DFT results

At the DFT (LDA) level, LiCuCl2 (R-3m, rhombohedral) (P = 12 GPa) shows an electron band mass of 0.40 m₀.
At the DFT (LDA) level, ordered Ge0.5Si2.5N4 (Pm, monoclinic) shows an electron band mass of 0.51 m₀.
According to PBEsol+SOC, beta-GaN has an electron band mass of 0.14 m₀. Experimentally, it has an electron mass of 0.15 m_e (zincblende).
At the DFT-PBE level, NaNbO3 (Amm2) (-3% uniaxial strain along [010]) shows an electron band mass of 0.50 m₀.
At the r²SCAN+D3(BJ) level, Bi2Sb2SeTe5 (Cm) (remark: doubtful: the gap is so narrow that the bands may be inverted) shows an electron band mass of 0.24 m₀.
According to DFT-r2SCAN, ordered GaP0.5As0.5 (Pmn2_1, orthorhombic) ((001) in-plane biaxial strain of -1%) (remark: doubtful) has an electron band mass of 0.18 m₀.
At the DFT-PBE level, calcite CaCO3 (R-3c) shows an electron band mass of 1.82 m₀.
At the DFT-PBEsol level, an ultrathin sheet of GaS shows an electron band mass of 0.51 m₀.
According to vdW-DF-cx, Pb2HfZrO6 (R3m, rhombohedral) (+2.4% (11-20) biaxial strain, out-of-plane dimension fixed) has an electron band mass of 0.40 m₀.
At the DFT (LDA) level, an ultrathin sheet of PbHgSe2 (both in-plane lattice constants changed by -1.5%) shows an electron band mass of 0.09 m₀.
According to r²SCAN+D3(BJ), an ultrathin sheet of ordered GaSe0.25S0.75 (uniaxially strained in-plane by -1.6%, normal to a shortest lattice vector) has an electron band mass of 0.36 m₀.
At the WC level, ordered Ge0.5Si0.5S2 (I-4, tetragonal) shows an electron band mass of 0.62 m₀.